Calculated properties

| compound | theory | result |
|---|---|---|
| (101̄5) ruthenium grain boundary with one atom removed from the small-volume site per 2-fold cell | PET-MAD (a learned potential) | segregation energy normalised per defect -0.882 eV; GB energy 1.98 J m-2; grain boundary excess volume 0.272 Å |
| Σ17(410) boundary in Cu with C inserted in cavity 2 and the large- and small-volume Cu atoms replaced by C and S, respectively | LDA (Quantum ESPRESSO, on a learned potential's structure) | segregation energy normalised per defect -1.24 eV; GB energy -1.24 J m-2 |
| Σ27(115) Cu GB with S_Cu at the small-volume site | r²SCAN (our DFT code, relaxing) | segregation energy normalised per defect -0.51 eV; GB energy 0.311 J m-2; grain boundary excess volume 1.34 Å |
| CF(OH) insertion step at the H₃Si–SbH₂ bond | MP2 (PySCF) | entrance-channel well depth 16.55 kJ/mol; barrier to insertion 32.63 kJ/mol; reaction energy ΔE -139.84 kJ/mol |
| Se-on-Si defect in atomic layer 2 (site 2, next to 4 Si atoms) of the Si/amorphous Ni₀.₅₀Si₀.₅₀ junction, sample 4 | HSE06+SOC | ΔE_seg (bulk reference) -1.65 eV; ΦBn shift -0.651 eV |
| Sb for Ge in plane 4 (site 3, with 1 Ge and 3 Si as neighbours) at a contact of amorphous Ti0.50(Si,Ge)0.50 on Si0.5Ge0.5, sample 2 | a tunnelling model on HSE06+SOC | log₁₀ of contact resistivity ρc in Ω-cm² -9.42 |
| elementary silicon diffusion step along the O–Si⁴⁺–O linkage in model A of the Si(001)–SiO₂ boundary with +0.7% applied strain (around site 8, Si–O–Si = 134° and 125°) | PET-MAD (a learned potential) | formation energy with respect to the atom in crystalline silicon 4.30 eV; net energy change on hopping -0.730 eV |
| Si hopping along Si⁰-Pt(for Si³⁺)-O at a Si(110)/SiO2 interface, model G (entry 7: Si-Si 2.42 Å, Si-O-Si 128°) at +4.0% strain | PET-MAD (a learned potential) | formation energy with respect to the atom in crystalline silicon -5.03 eV; net energy change on hopping -0.845 eV |
| B hopping along Si³⁺-NH(for O)-Si⁴⁺ at a thick rough Si(001)/SiO2 interface, model C (across 12: Si-O-Si 135°) with charge +1 | PET-MAD (a learned potential) | net energy change on hopping -1.47 eV; hopping barrier 0.768 eV |
| the insertion of AlCl into H3Si-SiH3 | CCSD(T) at the basis limit | barrier to insertion 134.00 kJ/mol; reaction energy ΔE -65.06 kJ/mol; S–T gap of the attacking species 290.86 kJ/mol |
| O/Be(0001) (ε = -2%) | PET-MAD (a learned potential) | adsorption energy ΔE_O at θ = 1/4 ML -4.38 eV; differential adsorption energy of oxygen on going from 1/4 to 1/2 monolayer -4.14 eV; differential O adsorption energy from 1/2 to 1 ML -1.98 eV; surface-normal vibrational wavenumber of O at 1/4 ML 510 cm⁻¹ |
| GaF insertion step at the H₃Si–NH₂ bond | OrbMol (a learned potential, on PBE0 structures) | entrance-channel well depth 27.92 kJ/mol; barrier to insertion 149.10 kJ/mol; reaction energy ΔE 5.23 kJ/mol |
| S replacing Si in atomic layer 5 of the interface between amorphous Ti₀.₅₀(Si,Ge)0.50 and Si₀.₅Ge₀.₅ (site 4, coordinated to 4 Si, wide sample 5) | r²SCAN (our DFT code, on VASP's structure) | ΔE_seg (bulk reference) -0.64 eV; ΦBn shift -0.489 eV |
| As_Si point defect with 1 Ti, 1 Ge and 3 Si neighbours in amorphous Ti₀.₅₀(Si,Ge)0.50 at its contact with the Si₀.₅Ge₀.₅ substrate (site 1 of sample 12) | r²SCAN (VASP, relaxed) | ΔE_seg (bulk reference) -0.834 eV; ΦBn shift -0.214 eV; ΔV (doped − undoped) 1.42 Å3 |
| (213̄0) grain boundary in Ru with interstitial O at site 1 and substitutional O at both the loose and tight sites | PET-MAD (a learned potential) | segregation energy normalised per defect -1.38 eV; GB energy -0.671 J m-2; grain boundary excess volume 1.06 Å |
| Se for Ge in the film (site 1, with 1 Ti, 3 Ge and 1 Si as neighbours) at a contact of amorphous Ti0.50(Si,Ge)0.50 on Si0.5Ge0.5, sample 1 | PET-MAD (a learned potential, unrelaxed) | ΔE_seg (bulk reference) -1.02 eV |
| a Σ17(223) grain boundary in Cu with its roomy atom taken out and its tight atom taken out | PET-MAD (a learned potential) | segregation energy normalised per defect -1.18 eV; grain boundary excess volume 0.102 Å |
| substitutional Sb on Si site 3 (2 Ti and 4 Si neighbors) in the film of the amorphous Ti₀.₃₃Si₀.₆₇/Si contact (sample 3) | PET-MAD (a learned potential, unrelaxed) | ΔE_seg (bulk reference) 0.384 eV |
| O/Al(1 ML)/Mo/Al(111) system subjected to -1% strain | r²SCAN (our DFT code, four layers) | adsorption energy ΔE_O at θ = 1/4 ML -4.25 eV; differential adsorption energy of oxygen on going from 1/4 to 1/2 monolayer -4.54 eV; work function change at 1/4 ML 0.083 eV; surface-normal vibrational wavenumber of O at 1/4 ML 405 cm⁻¹ |
| atomic oxygen on the Li monolayer supported on Rh(111) at a strain of +1% | PET-MAD (a learned potential) | adsorption energy ΔE_O at θ = 1/4 ML -5.14 eV; differential adsorption energy of oxygen on going from 1/4 to 1/2 monolayer -3.00 eV; differential O adsorption energy from 1/2 to 1 ML -2.97 eV; surface-normal vibrational wavenumber of O at 1/4 ML 235 cm⁻¹ |
| in-film Se-on-Si substitution with 4 Ti and 2 Si neighbours at the a-Ti₀.₅₀Si₀.₅₀-on-Si contact (site 6, wide sample 5) | PET-MAD (a learned potential, unrelaxed) | ΔE_seg (bulk reference) -1.46 eV |
| B for Si in plane 2 (site 2, with 1 Ti and 3 Si as neighbours) at a contact of amorphous Ti0.50Si0.50 on Si, sample 16 | r2SCAN meta-GGA | ΔV (doped − undoped) -12.9 Å3; residual energy (dopant removed) 0.00025 eV; magnitude of the residual volume change after removing the dopant 0.32 Å3 |
| GeCl(NH₂) insertion step at the H₃C–GeH₃ bond | ωB97M-V (PySCF, def2-TZVPD, basis: jun-cc-pV(T+d)Z) | barrier to insertion 190.84 kJ/mol; reaction energy ΔE -52.05 kJ/mol |
| Ir Σ3(111) GB with interstitial O at site 1 | PET-MAD (a learned potential) | segregation energy normalised per defect -1.58 eV; grain boundary excess volume 1.24 Å |